DFT results

Crystal & Space group & Theory & Result \\
\hline
La2RhSi2 & C2/m & r2SCAN & real part ε$_{1}$ of the complex permittivity for 633 nm light 0.69; imaginary relative permittivity (2nk) at 633 nm 16 \\
Al1 Au4 Sn3 Sr2 & P$\bar{4}$m2 & r2SCAN & N_4d(E$_{F}$) of Sr in states/(eV·Sr atom) 0.40; N_5d(E$_{F}$) of Au in states/(eV·Au atom) 0.10; N_3p(E$_{F}$) of Al in states/(eV·Al atom) 0.41; N_5s(E$_{F}$) of Sn in states/(eV·Sn atom) 0.048; N_5p(E$_{F}$) of Sn in states/(eV·Sn atom) 0.48 \\
Mg2GaAl & C2/m & r2SCAN & ⟨V$_{Bader}$⟩(Mg) 6.8 Å³; ⟨V$_{Bader}$⟩(Ga) 31.8 Å³; ⟨V$_{Bader}$⟩(Al) 29.3 Å³ \\
tetragonal Ca$_{3}$Mn$_{2}$Ge$_{3}$O$_{12}$ garnet & - & r2SCAN+U & electron DOS effective mass 11 m₀; effective density of states in the conduction band at 300 K 8.8e+20 cm⁻³; ΔE to next CB (same spin) 0.00 eV; hole mass 24 m₀; density-of-states mass m$_{d}$* for holes 14 m₀; effective density of states at the valence band edge at 300 K 1.3e+21 cm⁻³ \\
ScNiRhSn & F-43m & r2SCAN & imaginary part of the interband dielectric function at 3 eV 12; imaginary part of the interband dielectric function at 5 eV 12 \\
Pd2Cu5Au & I4/mmm & r2SCAN & mean Bader effective charge Q$_{B}$ of Pd -0.30 e; mean Bader effective charge Q$_{B}$ of Cu 0.20 e; mean Bader effective charge Q$_{B}$ of Au -0.42 e \\
Au3 In1 Mg2 & P4/mmm & r2SCAN & bulk modulus 86 GPa \\
At6 Fr2 Gd1 Li1 & Fm$\bar{3}$m & r2SCAN+rVV10 & electric field gradient (EFG) V$_{zz}$ at francium nuclei 0.00 ×10²¹ V/m²; electric field gradient (EFG) V$_{zz}$ at lithium nuclei 0.00 ×10²¹ V/m²; electric field gradient (EFG) V$_{zz}$ at gadolinium nuclei 0.00 ×10²¹ V/m²; electric field gradient (EFG) V$_{zz}$ at astatine nuclei 33.9 ×10²¹ V/m²; asymmetry parameter of the electric field gradient at At 0.00 \\
Nb2 Ta5 Ti5 & P$\bar{1}$ & r2SCAN & 11 component of the elastic stiffness tensor in Voigt notation 232 GPa; 12 component of the elastic stiffness tensor in Voigt notation 106 GPa; 13 component of the elastic stiffness tensor in Voigt notation 114 GPa; 22 component of the elastic stiffness tensor in Voigt notation 214 GPa; 23 component of the elastic stiffness tensor in Voigt notation 137 GPa; 33 component of the elastic stiffness tensor in Voigt notation 215 GPa \\
SrGdAl3O7 & Cmm2 & r2SCAN & n(Gd 5d) per atom summed over filled states 1.1; Gd 5d-band center vs. VBM (occupied states) -2.15 eV; n(Gd 4f) per atom summed over filled states 7.1; Gd 4f-band center vs. VBM (occupied states) -2.27 eV; n(Al 3p) per atom summed over filled states 0.7; Al 3p-band center vs. VBM (occupied states) -2.86 eV \\
In2 Mg6 Pt1 & P$\bar{6}$2m & r2SCAN & bandwidth of hyperbolic dispersion 0.00 eV; mean ε2 over 800–2500 nm (interband only, no Drude term) 55 \\
Au1 Ba5 I5 & C2/m & HSE06 & theoretical E$_{g}$ 0.0 eV \\